H diffusion into the Nb(110) surface, from the most stable adsorbed state of H to its most stable absorbed state at depth ≤ 2.15 Å, at 1.6 atoms/nm², tunneling ignored
functional: rev-vdW-DF2 + harmonic transition-state theory
log10 of the rate constant in s⁻¹ (200 °C): 3.2
log10 of the rate constant in s⁻¹ (300 °C): 5.0
log10 of the rate constant in s⁻¹ (400 °C): 6.2

a free-standing (110) film of 4 cation layers cut from tetragonal (P42/nmc) ZrO2, indexed on a 3.6 × 3.6 × 5.2 Å cell, with 2 H2O taken up on each face per 26 Å² cell
functional: r2SCAN+rVV10
remark: not checked against measurements; sensitive to the arrangement of H; the k-mesh can miss a band edge
electron affinity (from the bulk band edge, mean of both faces): 1.40 eV

amorphous InGaZnO4 (cooled at 3 K/ps), O atom (bonded to 3 In and 1 Zn; 3.43 Å from the defect) at interstitial H (charge -1; as a hydroxyl; nearest metals Zn at 2.5 Å, Ga at 2.7 Å, Ga at 2.8 Å, Zn at 2.8 Å and In at 2.9 Å)
functional: DFT (r2SCAN)
remark: such values missed their lab check; a learned potential made the glass; metals trap two of the electrons, and in HSE06 such forms are almost never as stable as charge +1
quadrupole coupling C_Q of ¹⁷O: 1.31 MHz
field-gradient asymmetry η: 0.41

attack of aqueous F⁻ on the oxide of SiGe (modeled by the SiF3-OGe(OH)3 cluster) with rupture of the Si–O bond, microsolvated by 3 extra waters, 1 mol/L etchant, associative route
functional: PBE0-D3(BJ)/SMD//B3LYP-D4
remark: this method missed its lab check
Gibbs energy of the reactant complex relative to the separated reactants (25 °C): 9.5 kJ/mol
Gibbs energy of the first intermediate relative to the separated reactants (adduct, 25 °C): -36.7 kJ/mol
Gibbs energy of the second transition state relative to the separated reactants (Si-O forms, 25 °C): -11.5 kJ/mol
Gibbs energy of the second intermediate relative to the separated reactants (adduct, 25 °C): -18.3 kJ/mol
Gibbs energy of the third transition state relative to the separated reactants (3 H transfers, 25 °C): 3.7 kJ/mol
Gibbs energy of the third intermediate relative to the separated reactants (adduct, 25 °C): -3.8 kJ/mol

gas-phase reaction Al(CH3CH(CH2)CH3)2Cl → Al(CH3CH(CH2)CH3)Cl + CH3CH(CH2)CH3
functional: CCSD(T)//PBE0-D3(BJ)
remark: not checked against measurements
reaction enthalpy at 298 K: 330.1 kJ/mol

tantalum disilicide(0001) (P6_422)
functional: RPBE//rev-vdW-DF2
remark: not checked against measurements
surface energy: 2.16 J/m²

gaseous HfMeCl3, name: trichloro(methyl)hafnium
functional: ωB97M-V without VV10//ωB97X-D3(BJ)
remark: not checked against measurements
mean static electronic polarizability: 14.0 Å³

AlCp adsorbed on Al-terminated Al3Ti(110)
functional: rev-vdW-DF2
remark: this method missed its lab check on binding energies
harmonic free energy of adsorption at 10 Pa (200 °C): -0.71 eV
harmonic free energy of adsorption at 10 Pa (300 °C): -0.47 eV
harmonic free energy of adsorption at 10 Pa (400 °C): -0.24 eV

Cl occupying Si sites at the coincidence-lattice interface of tetragonal MoSi2(110) against Ta-terminated TaN(0001) (WC structure), 1 solute per 0.71 nm², 4:9 surface unit cell match, twist angle 0.1°, TaN strain 2.8% and 2.5%
functional: RPBE
remark: not checked against measurements; an idealized interface, with no sites tried inside the TaN
segregation energy from a substitutional site in bulk MoSi2 (negative if bound) (most stable site): -1.19 eV

step from cyclo[C(CHCH)CHCHCHCH]* and O* (initial state) to cyclo[C(CHC)CHCHCHCH]* and OH* (final state) on the Ru(0001) facet
functional: optB88-vdW//rev-vdW-DF2
remark: the same calculation in rev-vdW-DF2 missed its lab check
activation barrier from the separately adsorbed reactants: 1.50 eV

commensurately strained Al0.25Ga0.75N on (0001) GaN, N atom (bonded to 1 Al at 1.91 Å and 3 Ga at 1.95 Å; 5.1 Å from the defect's centre; 4.2 Å into the Al0.25Ga0.75N from the interface at the N face (000-1) of GaN) at an N vacancy (charge +1; 0.9 Å into the GaN from the interface at the N face (000-1) of GaN) in a stack
functional: r2SCAN ΔSCF on HSE06 geometries
remark: atoms' shifts narrowly missed their lab check; one small model of the interface; the alloy is an ordered stand-in; includes this model's interface dipole
core-level N 1s binding-energy shift (relative to the mean line inside the GaN without the defect): 0.24 eV

the gas-phase dissociative ionization e⁻ + LuBr2 → LuBr⁺ + Br + 2 e⁻
functional: r2SCAN-D4//ωB97X-D3(BJ)
remark: not checked against measurements
thermochemical threshold energy at 0 K: 11.01 eV

single Co adatom on a 1.5% biaxially stretched Co(0001) surface
functional: RPBE
distance to the nearest Co atom (at its lowest site): 2.28 Å
height above the clean surface's outermost atom (at its lowest site): 1.72 Å
Bader charge (at its lowest site): 0.04 e
magnitude of its Hirshfeld spin moment (at its lowest site): 2.17 μB
energy in the hcp hollow less that in the fcc hollow: -0.101 eV

amorphous Si3N4 film surface with NH2 and NH site densities of 4.3 and 4.3 nm⁻², respectively, RuO4 adsorbed on a full inhibitor layer of pivalic acid (bound by tBuCOOH + NH2* → C5H9O2* + NH3; 3.4 per nm²), 1.16 nm² surface unit cell
functional: optB88-vdW//r2SCAN+rVV10
remark: not checked against measurements; its electronic state is in doubt; one patch of a glass that a learned potential made; the slab has a lower form
molecular adsorption energy (negative if bound): -0.43 eV

gaseous GeMe(NH2)⁺, doublet, cation of: amido(methyl)germanium
functional: ωB97X-D3(BJ)
Hirshfeld charge on the Ge atom: 0.72 e
Hirshfeld charge on the methyl ligand: 0.17 e
Hirshfeld charge on the amido ligand: 0.11 e
Hirshfeld spin population on the Ge atom: 0.69
Hirshfeld spin population on the methyl ligand: 0.24
Hirshfeld spin population on the amido ligand: 0.07

BF3(ads) → BF2(ads) + F(ads) on the Mo(111) surface
functional: harmonic transition-state theory on optB88-vdW//rev-vdW-DF2
remark: the same calculation in rev-vdW-DF2 missed its lab check on barriers
log10 of the forward rate constant in s⁻¹ (200 °C): 10.0
log10 of the forward rate constant in s⁻¹ (300 °C): 10.6
log10 of the forward rate constant in s⁻¹ (400 °C): 11.0
log10 of the backward rate constant in s⁻¹ (300 °C, per site at unit coverages): 10.9
log10 of the reaction probability per collision from the gas (300 °C): 0.0

interstitial H2 in a-In2O3, average over sites adjacent to voids
functional: HISS + transition-state theory with r2SCAN prefactors
remark: a learned potential made the glass; not checked against measurements
log10 of the lowest-barrier hop's rate per second (charge 0, from H2 to one H on metal and a hydroxyl, at 100 °C): 6.5
log10 of the lowest-barrier hop's rate per second (charge 0, from H2 to one H on metal and a hydroxyl, at 250 °C): 8.1
log10 of the lowest-barrier hop's rate per second (charge 0, from H2 to one H on metal and a hydroxyl, at 400 °C): 9.0

ABC-type thermal ALD of TiAl (A = TiCl4, B = AlI3, C = H2) on the Al-terminated γ-TiAl(110) surface, doses: 10 Pa for 2 s then 100 Pa for 10 s then 100 Pa for 10 s, with 5 s purges
functional: a mean-field microkinetic model on rev-vdW-DF2 (worse than guessing on published processes)
remark: this model missed its lab check; saturation is unsure, as dense layers rebuild the surface; etching; that may be false, as this functional puts deposition too far uphill; the amount may depend on the film's assumed reach
net Al growth per cycle (300 °C): -2.5 atoms/nm²
net Ti growth per cycle (300 °C): -2.5 atoms/nm²
net Al growth per cycle (400 °C): -7.5 atoms/nm²
net Ti growth per cycle (400 °C): -7.5 atoms/nm²

O vacancy near the amorphous Al2O3/amorphous InGaZnO4 interface, 0.4 Å from interface 2 in a-Al2O3, coordinated by 2 Al and 2 In
functional: TASK
remark: one site in one model; includes a wider rearrangement of the stack; not converged with the cell's size; an unsure charge correction; a lower structure may be missing; the same calculation in HSE06 missed its lab check
effective correlation energy U (charge +1): -1.52 eV

S on Ge's site in free-standing monolayer GeS (puckered)
functional: dielectric-dependent range-separated hybrid r2SCAN
remark: a charge is only barely stable
most stable charge with Fermi level in mid gap: 0.00 e
highest stable charge: 2 e
lowest stable charge: -2 e

a free-standing (111) film of 5 cation layers cut from polar orthorhombic (Pca21) HfO2, polar axis c, at -1.5% biaxial strain, with 1 × (OH⁻ added on the positive face and H⁺ added on the negative face) per 44 Å² cell
functional: r2SCAN+rVV10
remark: not checked against measurements; sensitive to the arrangement of H
vacuum level at the polarization's positive face minus that at its negative face: 0.31 eV
change in ionisation energy from the bare film (from the bulk band edge, mean of both faces): -0.69 eV

iridium (Fm-3m), freestanding 4 nm (111) film, [1-21] transport, 18 ML slab, 300 K
functional: PBEsol on rescaled r2SCAN geometries
remark: not checked against measurements; a lower magnetic state may have been missed
ballistic conductance per width (Fermi level shifted by -0.2 eV): 86.6 G₀/nm
ballistic conductance per width (Fermi level shifted by -0.1 eV): 87.6 G₀/nm
ballistic conductance per width (Fermi level shifted by +0.1 eV): 85.7 G₀/nm
ballistic conductance per width (Fermi level shifted by +0.2 eV): 86.9 G₀/nm

gas-phase dissociation W(vinyl)Cl5⁺ (rearranged) → WCl5⁺ + C2H3
functional: ωB97M-V//ωB97X-D3(BJ)
remark: not checked against measurements
dissociation energy at 0 K: 2.81 eV

zinc monoxide, H(O) center, 1×10²⁰ cm⁻³ of defects in the +1 charge state, neglecting phonon-carrier scattering
functional: r2SCAN + T-matrix and Boltzmann transport
remark: this method missed its lab check on dopants that give free carriers; the defect's scattering is probably a little low; rough, as an atom is too loosely held to be harmonic
lattice thermal conductivity at 300 K (perpendicular to c): 26.0 W/(m K)
lattice thermal conductivity at 300 K (along c): 27.4 W/(m K)